Al–N bond cleavage in Al(OH)2(H2O)-NHAl(OH)2(H2O) (AlN cluster model) by two HF molecules in aqueous solution, route starting with metal binding of the new group, in 1 M pre-associated etchant with 3 extra explicit solvent waters / r2SCAN-D4/SMD//B3LYP-D4 (remark: this method missed its lab check; includes the metal's uptake of water; the metal may hold too few waters; forms with a further bridge, which can be much lower, were left out) / ΔG(separated reactants → reactant complex) at 25 °C -29.6 kJ/mol / Gibbs free energy difference ΔG at 25 °C of transition state 1 (Al-F formation accompanied by H transfer) with respect to the sum of the isolated reactants -6.1 kJ/mol / ΔG for forming the first intermediate, with the bond unbroken and a new non-water ligand on the metal, from the separate reactants at 25 °C -62.4 kJ/mol / ΔG_TS2 relative to the free reactants (Al-F bond forming, T = 25 °C) -27.9 kJ/mol / Gibbs energy of the 2nd intermediate with respect to the infinitely separated reactants at 25 °C (bond retained, new group other than water coordinated to the metal) -101.3 kJ/mol / Gibbs energy ΔG of the post-reactive complex relative to the reactants at infinite separation (25 °C) -130.8 kJ/mol
corundum (aluminum oxide), cobalt in an interstitial position, lowest-energy structure taken separately for each charge / r²SCAN (remark: the supercell may bias an open shell's anisotropy; not checked against measurements) / lowest diagonal component of the elastic dipole tensor in its principal axes, for charge state +1 and a Fermi level at the valence band edge (positive if it swells the crystal) 11.3 eV / elastic dipole tensor, middle principal component, q = +1, EF at VBM, positive if the defect expands the lattice 11.3 eV / largest principal value of the elastic dipole tensor in charge state +1 with the Fermi level at the VBM (positive for lattice expansion) 26.5 eV
monoclinic hafnia (space group P21/c, no. 14), substitutional barium impurity at the hafnium site, spin magnetic moments of 1 and 0 μB in charge states -1 and -2, respectively / HSE06 + one-dimensional multiphonon theory (remark: one charge is never the lowest (negative U); the host also self-traps holes; from an extrapolated curve; other routes probably dominate; near or past the s-wave limit, so it only shows fast capture; depends on where the coupling is taken; such values missed their lab check badly, and real capture can be far faster) / hole-capture cross section of the -2 charge state at room temperature, direct multiphonon process 6.8e-15 cm² / hole-capture cross section of the -2 charge state at 150 K, direct multiphonon process 1e-14 cm² / hole-capture cross section of the -2 charge state at 450 K, direct multiphonon process 5.5e-15 cm² / direct multiphonon hole capture coefficient at room temperature for the defect in charge state -2 4.5e-08 cm³/s / thermal activation energy of σp near 300 K, hole capture by the defect in charge state -2 -0.01 eV
NH2/NH-terminated β-Si3N4(0001) (6.0 NH2 nm⁻², 6.0 NH nm⁻²), band of the antisymmetric N-C stretch of CH3 bonded to N (mixed with the skeletal bend at Si bonded to C and three N; 2 modes per cell) at the reacting site after the step N-H* + SiMe2(NMe2)2 → N-SiMe(NMe2)2* + CH4, slab model with a cell area of 1.5 nm² / r2SCAN+rVV10 (remark: not checked against measurements; the product may have lower forms) / out-of-plane IR intensity per cell 22 km/mol
coincidence interface of Al3Sc(111) with N-terminated wurtzite AlN(000-1), lattices matched 4:13 by surface cells, in-plane rotation 13.9°, AlN lattice strained to fit by 3.2% and 3.2% / GGA-PBEsol (remark: the same calculation in r2SCAN missed its lab check; an idealized interface; a lower structure may exist; depends a little on the partner's thickness) / interfacial work of adhesion 3.33 J m-2
monoclinic ZrO2 (space group P21/c), Li on Zr's site, net spin 0 μB at charge -1 and 1 μB at charge -2 / r²SCAN (remark: one charge is never the lowest (negative U)) / mass-weighted atomic displacement between the relaxed -1 and -2 charge states 6.42 amu^½ Å / largest shift in atomic position between the relaxed -1 and -2 charge states 1.02 Å
non-crystalline SiO2 with 4.1 surface OH groups per square nanometer, reaction O-H* + HfCp2Cl2 → O-Hf(C5H5)2Cl* + HCl (HfCp2Cl2 = dichlorobis(cyclopentadienyl)hafnium), 1.45 nm² periodic slab model / optB88-vdW//r2SCAN+rVV10 (remark: not checked against measurements; one patch of a glass that a learned potential made; the slab has a lower form) / energy of the adsorbed products relative to the separated reactants -0.67 eV / energy of the separated products relative to the separated reactants -0.34 eV / desorption energy E_des of the gas-phase product 0.33 eV
the reaction Ir(MeCp)(chd)* → Ir(chd)* + (MeCp)* on Ir(111) precovered with 3.7 NH per nm², 1.61 nm² cell, chd: 1,3-cyclohexadiene / rev-vdW-DF2 (remark: this method missed its lab check on clean surfaces' barriers; the search may have missed a lower arrangement of the layer; the clean surface's value is doubtful; DFT didn't follow the whole path; it binds differently on the clean surface) / transition-state energy relative to that on the clean surface, both referenced to the gas phase 0.97 eV
amorphous InGaZnO4 (cooled at 3 K/ps), Ga atom (with a share of the trapped electrons; neighbours O at 1.93, 2.02, 2.04 and 2.09 Å; nearest metal In at 2.76 Å; 3.01 Å from the defect) at interstitial H (charge -1; as a hydroxyl; nearest metals Zn at 2.3 Å, Zn at 2.5 Å, In at 2.6 Å, In at 2.6 Å and Ga at 3.0 Å) / r2SCAN ΔSCF (remark: not checked against measurements; a learned potential made the glass; it may ionize in a larger cell; metals trap two of the electrons, and in HSE06 such forms are almost never as stable as charge +1; without the cell's charged background, about 0.2 eV higher per unit of positive charge) / Ga 2p BE shift vs. mean Ga BE of the defect-free film -0.55 eV
amorphous In-Ga mixed oxide with a molar In-to-Ga ratio of 1:1, O atom (bonded to 1 In and 2 Ga at 1.86 to 2.13 Å), melt-quench model no. 3, without defects / r2SCAN with semicore states (remark: such values missed their lab check; a learned potential made the glass) / ¹⁷O quadrupole coupling constant (C_Q) 5.29 MHz
amorphous In-Ga oxide (In:Ga = 3:1), In atom (bonded to 5 O and 1 H; to 5 O without the defect; 2.07 Å from the defect) at interstitial H (charge -1; as H on metal; nearest metals In at 1.8 Å, In at 2.1 Å, In at 3.1 Å, In at 3.5 Å and In at 3.7 Å) / LAK on r2SCAN geometries (remark: such values missed their lab check, which had only other elements; a learned potential made the glass; usually not the lowest form at this charge) / nuclear quadrupole interaction constant C_Q(¹¹⁵In) -137 MHz
Zn/Mo co-doped rocksalt GaN with 6.25% Zn and 2.08% Mo on the cation sites, cell and ions relaxed to zero stress, single Ga44Zn3MoN48 SQS cell / HSE06 on r2SCAN+rVV10 geometries (remark: this method missed its lab check) / calculated band gap (counting any defect levels) 1.91 eV
amorphous mixed oxide of indium, gallium and zinc in the atomic proportions 1:2:1, Zn atom (bonded to 4 O; 3.41 Å from the defect) at an O vacancy holding one H (charge +1; as H on metal; the missing O was bonded to 1 In, 2 Ga and 1 Zn; nearest metals Zn at 1.9 Å, In at 2.0 Å, Ga at 2.4 Å, Ga at 2.9 Å and Ga at 3.2 Å) / LAK on r2SCAN geometries (remark: such values missed their lab check; a learned potential made the glass; includes a lasting rearrangement of the glass; the sign means little, as η is near 1) / ⁶⁷Zn quadrupolar coupling constant C_Q 16.1 MHz
tetragonal (P42/nmc) HfO2 with Ce on 18.8% of the cation sites, stress-free, one quasi-random Hf26Ce6O64 cell / GGA-PBEsol (remark: the same calculation in r2SCAN+rVV10 missed its lab check; the tetragonal cell is distorted, and is tetragonal only on average) / ΔE relative to the polar Pca2_1 phase 13.2 meV per formula unit
4H-silicon carbide, substitutional silver impurity at the carbon site, 4H, hexagonal carbon site, +3 charge state, defect density 1e20 cm⁻³, electron-phonon scattering neglected, isotropic average / r2SCAN + T-matrix and Boltzmann transport (remark: this method missed its lab check on dopants that give free carriers; the defect's scattering is probably a little low) / κ_lat(200 K) 191 W/m-K / κ_lat(400 K) 120 W/m-K / κ_lat(600 K) 88.4 W/m-K
reactant complex of the gas-phase reaction MoH2Cp2 + B(OH)(OSiH3)2 → MoH(OB(OSiH3)2)Cp2 + H2, singlet; second reactant: a molecular model of boron's hydroxyl; surface modeled: silica / ωB97X-D3(BJ) / molar entropy at 298 K and 1 bar referenced to the isolated reactants -162.9 J/(mol K) / sum of Hirshfeld charges on the atoms of the first reactant 0.09 e
(10-10) 180° domain wall in wurtzite Al0.500Mg0.250Ti0.250N, IDB* zigzag wall, one random alloy configuration, 216-site supercell / r2SCAN on r2SCAN+rVV10 geometries (remark: not checked against measurements) / domain wall energy density 163 mJ/m² / mean barrier for uniform one-step translation of the domain wall without kinks or nuclei 278 mJ/m²
wurtzite Al0.67Sc0.33N:Ti with 6.25% cation-site substitution and 2.08% of cation sites vacant for charge compensation, cell and ions relaxed to zero stress, single Al28Sc16Ti3N48 SQS cell / HSE / low-frequency dielectric constant for E ⊥ c, clamped cell 9.88 / static dielectric constant parallel to c at constant strain, ε∥^S 17.36
electron-induced loss of a singly charged fluorine cation from gas-phase MoF6 leaving neutral MoF5 and 2 free electrons / ωB97M-V//ωB97X-D3(BJ) (remark: not checked against measurements) / thermodynamic threshold energy at 0 K 20.97 eV
hydroxylated In2O3 (bixbyite) (111), 3.4 bridging OH/nm^2, reaction O-H* + In(NMe2)3 → O-In(NMe2)2* + HNMe2 (first ligand exchange), 1.78 nm² simulation cell / RPBE//r2SCAN+rVV10 (remark: not checked against measurements; the path is probably at a poor site) / overall reaction energy, from separated reactants to separated products -0.48 eV / reaction energy excluding product desorption (separated reactants to adsorbed products) -0.77 eV / desorption energy E_des (gaseous product) 0.29 eV
short-circuited TaN(111)/HfO2(001)/TaN(111) capacitor with a polar Pca2_1 film and Ta-terminated electrodes, 8 cation layers thick, rock-salt TaN strained to match the film, abrupt interfaces, single domain, polarization referenced to cubic fluorite, layers numbered from the interface the polarization points away from / r2SCAN+rVV10 (remark: not checked against measurements; an electrode reconstructed) / average Bader charge of the cations in cation plane 7 2.65 e / average Bader charge of the cations in cation plane 8 2.13 e
an adatom of W on free-standing monolayer 2H-MoS2 / rev-vdW-DF2 (remark: the same atoms are lower as another defect; not checked against measurements) / formation energy of the neutral defect relative to bulk bcc W 5.66 eV
the sublimation 1/2 Ga2(C7H10NO)2(Me)4(s) → GaC9H16NO(g) (C7H10NO has SMILES [O-]N=C1CC2CCC1C2), molecular crystal, space group C2/c, 2 formula units per primitive cell / r2SCAN+rVV10//rev-vdW-DF2 (remark: the same calculation in rev-vdW-DF2 missed its lab check on differences between like compounds) / static sublimation energy without vibrational contributions 179.0 kJ/mol / latent heat of sublimation at 298 K, estimated by subtracting 2RT from the static energy 174.1 kJ/mol
Er-substituted polar orthorhombic Hf0.5Zr0.5O2 with Er on 18.8% of cation sites and 4.69% of the O sites vacant to compensate it, fully relaxed, one Hf13Zr13Er6O61 special quasirandom structure (SQS), single-domain, x_1 along the long axis and x_3 along P, with P referenced to fluorite / r²SCAN (remark: not checked against measurements; the polar phase is strongly distorted; a more distorted form of the stress-free polar phase is lower; functionals disagree widely) / piezoelectric charge constant d33 -0.9 pm/V / d33,f of a substrate-clamped film along the c axis -1.47 pm/V
one He atom on free-standing monolayer h-BN with a ten-atom hole (two fused rings) whose 8 rim atoms each carry one H, transition state for passage through the defect, whose two faces differ after relaxation, one taken as the upper / r2SCAN+rVV10 / host-sheet strain energy E_strain 0.02 eV / net spin magnetisation 0.00 μB
adsorbed GeCl4 on the Si0.5Ge0.5(100)-2×1 surface with singly H-terminated dimers (one H per dimer atom), coverage 0.82 per nm², reacted: split into GeCl3 (on Ge) and Cl (on Si), 1 Ge-Cl bond opened / r2SCAN+rVV10 (remark: not checked against measurements; one random arrangement of the alloy; other products may be lower) / adsorption energy with surface reaction, referenced to the gas-phase molecule (exothermic negative) -0.97 eV
otherwise H-covered GaN(0001), with one Si atom in the nearest like top site that isn't bonded to the site, reaction NH3(g) + CH3* → NH2* + CH4(g) (exchange with a surface group; the molecule's H atom bonds to the surface group's C atom, and the rest of the molecule stays on the surface) at a surface Ga atom, H on three top atoms in four, a neighbouring Ga bears H, 1.05 nm² cell / r2SCAN+rVV10 / transition-state interatomic distance of the H–C bond made in the reaction 1.26 Å / transition-state interatomic distance of the N–H bond broken in the reaction 1.56 Å / transition-state interatomic distance of the Ga–C bond broken in the reaction 2.22 Å / lower bound on the imaginary frequency of the transition state 805 cm⁻¹
Cu(111) (clean surface), reaction PhNMe2 → C8H10N* + H* (by C-H scission; PhNMe2 = N,N-dimethylaniline), 0.88 nm² periodic slab model / r2SCAN+rVV10 (remark: not checked against measurements) / annealed-surface reaction energy, separated reactants to adsorbed products -0.76 eV
gas-phase silylation Ru(EtCp)(dmpd) + SiH4 → Ru(SiH3)(dmpd) + EtCpH, EtCpH: 1-ethylcyclopentadiene, dmpd: 2,4-dimethylpentadienyl / ωB97X-D3(BJ) / length of the reacting Ru–C bond in the first reactant 2.18 Å / BO_Mayer(Ru–C) of the reacting bond in reactant 1 2.23 / Hirshfeld stockholder charge of the first reactant's ruthenium atom 0.34 e / length of the hydrogen–silicon bond that reacts in the second reactant 1.48 Å / MBO(H–Si) for the reacting bond in the second reactant 0.96
rutile cell of 16 TiO2 formula units with 2 Ti replaced with Bi and 1 O atom removed, lowest-energy configuration found, relaxed to zero stress, space group Cm / HSE06 on r2SCAN+rVV10 geometries (remark: not checked against measurements; the rutile cell can't hold a distortion that may lower it) / calculated band gap 3.03 eV
otherwise H-passivated Si(110) surface, reaction AsH2* + H* → AsH* + H2(g) (elimination from an adsorbed fragment; the group's H leaves with the other site's H) at two bonded surface atoms (Si-AsH2 and Si-H), computational cell spanning 1.25 nm^2 / r2SCAN+rVV10 (remark: not checked against measurements; a spin crossing wasn't calculated) / activation energy Ea 2.06 eV / overall ΔE‡ including the desorption step (greatest rise from any state to any that follows it) 2.06 eV
zinc-blende ZnS(110), with one H2S for each top Zn, a third of them split into SH and H, reaction S-H* + SiMe3(NMe2) → S-SiMe3* + HNMe2 (first ligand exchange), 1.22 nm² simulation cell / rev-vdW-DF2//r2SCAN+rVV10 (remark: not checked against measurements; the reference surface relaxed to a lower form) / ΔE_ads before reaction (negative if bound) -0.42 eV / overall reaction energy, from separated reactants to separated products 1.29 eV / overall reaction energy at the best site found, separated reactants to separated products -0.41 eV / reaction energy excluding product desorption (separated reactants to adsorbed products) 0.88 eV / desorption energy E_des (gaseous product) 0.42 eV